Calculated properties

Calculations on a substitutional Ir impurity at the Ti site in rutile TiO2 (charge 0, spin 1/2, about C2h symmetry, nucleus: Ti with 6 O at 1.92 to 1.99 Å, 3.59 Å from the atom with the most spin, mean of 4 alike) with r²SCAN on HSE06 geometries (remark: not checked against measurements) yield a quadrupole coupling constant eQV_zz/h for titanium-47 of -17.2 MHz.